Formula, Space group, Functional, Sizes of the largest moments within atomic spheres (Co) [μB], Sizes of the largest moments within atomic spheres (Np) [μB]
cobalt neptunium fluoride CoNpF6, "C2/m, no. 12", HSE06, 2.66, 2.59